Within harmonic transition-state theory on optB88-vdW//rev-vdW-DF2, CO$_2$* decomposition into CO* and O* on rhodium (111) precovered with 9.9 CO nm⁻² (1.01 nm² cell) (remark: the same calculation in rev-vdW-DF2 missed its lab check on clean surfaces' barriers; the barrier may be too high, as the path starts above the reactants' lowest state) is found to have a 200 °C forward rate constant, log10(k/s⁻¹) of -3.2, a 300 °C forward rate constant, log10(k/s⁻¹) of -0.7, a 400 °C forward rate constant, log10(k/s⁻¹) of 1.0, a lg(k$_{rev}$/s⁻¹) at 300 °C, site-normalised, unit coverages of 3.2 and a log10(s$_r$) at 300 °C, with s$_r$ the reactive sticking coefficient without blocking by the layer of -12.5.
Within DLPNO-CCSD(T)/CBS//B3LYP-D4 plus ωB97M-V/SMD solvation, the aqueous cleavage of the Si-C bond of Si(OH)3-CH2NH2 (a cluster model of a low-k film, as made or after a plasma) by water (3 further explicit waters, in pure water, associative path) (remark: this method missed its lab check; the change with temperature is unreliable) is found to have a common logarithm of the transition-state theory (TST) rate per bond per second in pure water at 80 °C of -4.0 and a common logarithm of the transition-state theory (TST) rate per bond per second in pure water at 160 °C of -2.5.